We ran rev-vdW-DF2 on O on Se's site in free-standing monolayer WSe2 (2H) under 2% biaxial tension (remark: not checked against measurements) and found that its formation energy when neutral (from O2 gas and solid Se) is -1.54 eV. When NH2 substituting for S in freestanding monolayer 2H-MoS2 is calculated with rev-vdW-DF2 (remark: not checked against measurements), the formation energy when neutral (from N2 gas, H2 gas and α-S) is 1.47 eV. We ran r²SCAN+rVV10 on Rh on W's site in free-standing monolayer 2H-WS2 (remark: not checked against measurements) and found that its formation energy when neutral (from fcc Rh and bcc W) is 3.79 eV. When O_Se in free-standing monolayer 2H-MoSe2 is calculated with r²SCAN+rVV10 (remark: a lower bound, as the guest's own compounds aren't counted; not checked against measurements), the formation energy when neutral (Mo-rich, with O from O2 gas) is -2.57 eV and the formation energy when neutral (Se-rich, with O from O2 gas) is -1.55 eV. We ran r²SCAN+rVV10 on Bi_Se point defect in suspended monolayer InSe (remark: a lower bound, as the guest's own compounds aren't counted; not checked against measurements) and found that its formation energy when neutral (In-rich, with Bi from solid Bi) is 1.28 eV and its formation energy when neutral (Se-rich, with Bi from solid Bi) is 2.48 eV. We ran r²SCAN+rVV10 on the S adatom on free-standing monolayer SnS (puckered) (remark: not checked against measurements) and found that its formation energy when neutral (from α-S) is 0.27 eV, its formation energy when neutral (Sn-rich) is 1.04 eV and its formation energy when neutral (S-rich) is 0.27 eV. When indium ad-atom on a single freestanding sheet of 2H-phase MoTe2 is calculated with HSE06 (remark: not checked against measurements), the formation energy when neutral (from solid In) is 1.21 eV.